Computed values

monoclinic GaFe2C in C2/m was studied in DFT-r2SCAN (remark: not the ground state), where its density of states within about 0.2 eV of the Fermi level equals 0.500 states/eV per atom, its mean Fermi velocity equals 2.806 10⁵ m/s, its spin polarisation near the Fermi level equals -59.44 % and its largest spin moment on one atom equals 1.455 μB.
Within r²SCAN+SOC, tetragonal Au3Nb in P4/mmm is found to have a density of states within about 0.2 eV of the Fermi level of 0.557 states/eV per atom and a mean Fermi velocity of 6.048 10⁵ m/s.
monoclinic TiHfSe2Te2 in P2/m (-1% uniaxial strain along [010]) was studied in r²SCAN+D3(BJ), where its density of states within about 0.2 eV of the Fermi level equals 0.220 states/eV per atom, its energy relative to the unstrained cell equals 0.390 meV/atom and its uniaxial stress, positive in tension equals -0.593 GPa.
Within DFT-HSE06, orthorhombic TiW4Ta in Cmm2 is found to have a density of states within about 0.2 eV of the Fermi level of 0.664 states/eV per atom.
CsCl-type RuV (+3% biaxial strain in the (110) plane, other dimensions held) was studied in DFT-r2SCAN, where its density of states within about 0.2 eV of the Fermi level equals 1.723 states/eV per atom, its mean Fermi velocity equals 2.836 10⁵ m/s, its energy relative to the unstrained cell equals 41.79 meV/atom and its mean in-plane stress, positive in tension equals 15.38 GPa.
NiAs-type AlP in P63/mmc was studied in HSE12s, where its density of states within about 0.2 eV of the Fermi level equals 0.102 states/eV per atom.
Within DFT-PBEsol, tetragonal Ni5Co in P4/mmm (-1.6% uniaxial strain along [110]) is found to have a density of states within about 0.2 eV of the Fermi level of 1.361 states/eV per atom, a spin polarisation near the Fermi level of -75.43 %, a largest spin moment on one atom of 1.712 μB, an energy relative to the unstrained cell of 1.544 meV/atom and a uniaxial stress, positive in tension of -2.946 GPa.
rhombohedral Zn2MgSr in R3m was studied in optPBE-vdW, where its density of states within about 0.2 eV of the Fermi level equals 0.596 states/eV per atom and its mean Fermi velocity equals 5.692 10⁵ m/s.
hexagonal tricobalt nitride (+1.5% uniaxial strain along [0001]) was studied in DFT-PBEsol, where its density of states within about 0.2 eV of the Fermi level equals 1.207 states/eV per atom, its spin polarisation near the Fermi level equals -43.89 %, its largest spin moment on one atom equals 0.841 μB, its energy relative to the unstrained cell equals 1.430 meV/atom and its uniaxial stress, positive in tension equals 3.261 GPa.
Within optB88-vdW, Hf3TaAl2C2 in P3m1 is found to have a density of states within about 0.2 eV of the Fermi level of 0.345 states/eV per atom.
Within DFT-HSE06, orthorhombic V3WC4 in Pmm2 is found to have a density of states within about 0.2 eV of the Fermi level of 0.513 states/eV per atom.
tetragonal GaIrMn in I4mm was studied in rev-vdW-DF2 (remark: not the ground state), where its density of states within about 0.2 eV of the Fermi level equals 0.685 states/eV per atom, its mean Fermi velocity equals 2.831 10⁵ m/s, its spin polarisation near the Fermi level equals 54.82 % and its largest spin moment on one atom equals 1.326 μB.
GaSbAs2 in R-3m (on the lattice of GaAlAs2) was studied in DFT-PBEsol, where its density of states within about 0.2 eV of the Fermi level equals 0.289 states/eV per atom, its mean Fermi velocity equals 13.38 10⁵ m/s, its Drude plasma energy (mean over directions) equals 9.130 eV, its Drude plasma energy (in the basal plane) equals 8.959 eV, its Drude plasma energy (along c) equals 9.464 eV and its resistivity times mean free path, ρλ (mean over directions) equals 8.821 10⁻¹⁶ Ω m².
Zr3SnO in Pm-3m was studied in BLYP, where its density of states within about 0.2 eV of the Fermi level equals 1.487 states/eV per atom.
Within optB88-vdW, tetragonal Zn2Co3Hf in P4/mmm is found to have a density of states within about 0.2 eV of the Fermi level of 0.590 states/eV per atom and a largest spin moment on one atom of 0.022 μB.
Within r²SCAN+SOC, trigonal W5Ti4 in P-3m1 is found to have a density of states within about 0.2 eV of the Fermi level of 1.210 states/eV per atom.